Computed values

amorphous Al2O3 with 7.2 OH/nm², reaction O-H* + MoF6 → O-MoF5* + HF at a full inhibitor layer of butylphosphonic acid (bound by BuPO3H2 + OH* → PC4H10O3* + H2O; 5.4 per nm²), 1.11 nm² supercell
functional: r2SCAN+rVV10
remark: not checked against measurements; from a constrained structure, not a true saddle; one patch of a glass that a learned potential made; the reference layer relaxed to a lower form; the slab has a lower form
ΔE_TS (vs. separated reactants): 4.46 eV
barrier height measured from the adsorbed state: 4.85 eV
change in transition-state energy on inhibition, inhibited minus uninhibited, most favourable site on each surface: 5.71 eV

hydrogenated a-SiCN containing 39 atom % H (Si36N22C28H54 supercell), reaction Si-H + NH3 → Si-NH2 + H2 of one molecule with one Si-H bond, at one 1.49 Å bond picked for a low product, with the attacked Si bonded to 1 H, 2 N and 1 C, and the leaving H to 1 Si
functional: r2SCAN+rVV10
remark: this method missed its lab check on reaction energies; the glass is a bond-switching model
reaction free energy (25 °C, 1 bar of each gas, by-product in the gas phase): -0.75 eV
reaction free energy (400 °C, 1 bar of each gas, by-product in the gas phase): -0.65 eV
reaction free energy (900 °C, 1 bar of each gas, by-product in the gas phase): -0.58 eV

amorphous-phase InGaZnO4, In atom (bonded to 5 O; 3.63 Å from the defect) at interstitial H (charge -1; as H on metal; nearest metals Ga at 1.6 Å, In at 2.5 Å, In at 2.8 Å, In at 3.1 Å and Ga at 3.2 Å)
functional: DFT-r2SCAN
remark: such values missed their lab check, which had only other elements; a learned potential made the glass; usually not the lowest form at this charge
¹¹⁵In nuclear quadrupole coupling constant (C_Q): -100 MHz
quadrupolar asymmetry: 0.81

dissociative electron attachment to gas-phase SiF(NH3) producing SiF⁻ and NH3
functional: ωB97M-V//ωB97X-D3(BJ)
remark: not checked against measurements
0 K thermochemical threshold energy: -0.01 eV

wurtzite AlN with Lu on 16.7% of the cation sites, (0001) film at +1% biaxial strain, one quasi-random Al40Lu8N48 cell
functional: DFT-r2SCAN
remark: the same calculation in r2SCAN+rVV10 missed its lab check
kt²: 13.5 %

Ti in place of one Ni atom 0.2 Å below the Al/Ni-terminated NiAl(110) surface
functional: BEEF-vdW on rescaled rev-vdW-DF2 geometries
remark: the same calculation in rev-vdW-DF2 missed its lab check on pure metals
energy to replace one nickel atom with titanium, using solid titanium and ferromagnetic solid nickel as reservoirs: 1.08 eV
E_seg (vs. equivalent site 4.2 Å deep, negative when this site is preferred): -0.50 eV

c-silicon, Pt at a substitutional site, spin magnetic moments of 0 and 1 μB in charge states +2 and +1, respectively
functional: DFT-r2SCAN
remark: one charge would lose its carrier to a band
ΔQ in the one-dimensional configuration coordinate diagram (+2/+1): 1.89 amu^½ Å
largest atomic displacement between the +2 and +1 charge states: 0.10 Å

CuAu-I ordered In0.5Ga0.5As (P-4m2), native As interstitial, +1 charge state, (001) monolayer superlattice of In and Ga planes approximating the largely random alloy
functional: DFT-r2SCAN
Bader partial charge q on one gallium atom lying 1.1 Å from the defect center: 0.58 e
Bader partial charge q on one arsenic atom lying 1.2 Å from the defect center: -0.20 e
Bader charge of one As atom 2.8 Å from the defect center (lower value of the 2 types at that distance): -0.68 e
q_Bader(As) for one atom 2.8 Å from the defect center (higher of 2 distinct values at this distance): -0.52 e
Bader partial charge q on one arsenic atom lying 2.9 Å from the defect center: -0.53 e
Bader partial charge q on one arsenic atom lying 3.1 Å from the defect center: -0.67 e

amorphous mixed oxide of indium, gallium and zinc in the atomic proportions 2:2:1, Zn atom (bonded to 5 O; 3.14 Å from the defect) at interstitial H (charge +1; as a hydroxyl; nearest metals Ga at 2.5 Å, Zn at 2.6 Å, In at 2.8 Å, In at 2.8 Å and In at 3.0 Å)
functional: DFT-r2SCAN
remark: not checked against measurements; a learned potential made the glass; without the cell's charged background, about 0.2 eV higher per unit of positive charge; with the core hole its sign may differ
ΔE_B(Zn 1s, initial state) with respect to the pristine-film Zn average: 0.01 eV
initial-state Zn 1s core-level binding energy shift relative to the same atom in the defect-free structure: 0.08 eV

loss of one H atom from adsorbed N2H4 to the Rh(211) surface, leaving NH2NH* and H*
functional: r2SCAN+rVV10//rev-vdW-DF2
remark: the same calculation in rev-vdW-DF2 missed its lab check; the slab's lower magnetic state isn't used
energy barrier for the surface reaction from the adsorbed initial state: 0.77 eV
energy of the activated complex relative to the reactant in the gas phase: -1.20 eV

F_O substitution in the Ru(0001)/amorphous SiO2/Ru(0001) sandwich containing 1.1 extra O per nm², distance to the outermost electrode plane 10.4 Å, interface 1, in am-SiO2, coordination 2 Si, sheet density 10.5×10¹³ cm⁻²
functional: DFT-r2SCAN
remark: one site in one model; the defect moves or rebonds away from this site; another charge is nearly as low
defect charge state q at the Fermi level of the electrode: 0.00 e
number of electrons the electrode gains from the defect, from Bader analysis: -0.01
Bader charge on F: -0.88 e
F–Si bond length, the shortest bond of the F atom: 1.57 Å

amorphous-phase In2O3, In atom (bonded to 6 O at 2.08 to 2.28 Å), sample 2, generated by quenching, no defect introduced
functional: LAK on r2SCAN geometries
remark: such values missed their lab check, which had only other elements; a learned potential made the glass
¹¹⁵In nuclear quadrupole coupling constant (C_Q): 193 MHz

gaseous SiF(OSiH3)⁺, doublet, cation of: fluoro(siloxo)silicon
functional: ωB97X-D3(BJ)
Hirshfeld charge at the Si center: 0.94 e
Hirshfeld charge of the fluorine atom: -0.09 e
Hirshfeld charge on the siloxo ligand: 0.15 e
Hirshfeld spin population on the central Si atom: 0.78
Hirshfeld atomic spin population of fluorine: 0.10
Hirshfeld spin population on the siloxo ligand: 0.13

indium phosphide (F-43m), under (110)[001] shear, all other stress components relaxed
functional: DFT-r2SCAN
shear stress (true) at 21% applied shear strain: 9.52 GPa
shear stress (true) at 24.5% applied shear strain: 10.9 GPa
shear stress (true) at 26.2% applied shear strain: 11.4 GPa
shear stress (true) at 27.1% applied shear strain: 11.6 GPa
shear stress (true) at 28% applied shear strain: 11.4 GPa

amorphous mixed oxide of indium, gallium and zinc in the atomic proportions 1:2:1, O atom (bonded to 1 In and 2 Ga; 2.73 Å from the defect) at an O vacancy holding one H (charge -1; as H on metal; the missing O was bonded to 1 In, 2 Ga and 1 Zn; nearest metals Zn at 1.8 Å, In at 2.2 Å, Ga at 2.4 Å, Ga at 3.1 Å and Zn at 3.4 Å)
functional: LAK on r2SCAN geometries
remark: such values missed their lab check; a learned potential made the glass; it may ionize in a larger cell; metals trap two of the electrons, and in HSE06 such forms are almost never as stable as charge +1
NQCC C_Q for ¹⁷O: 5.07 MHz

Si adatom on the Si-terminated (011) surface of MnP-type IrSi, most stable termination, unreconstructed
functional: RPBE
remark: not checked against measurements; the perfect crystal would probably distort at 0 K; the crystal distorts easily, so it may depend on the cell; may not be converged with the cell's size
effective formation energy, measured from the perfectly stoichiometric bulk crystal at 300 °C: 0.81 eV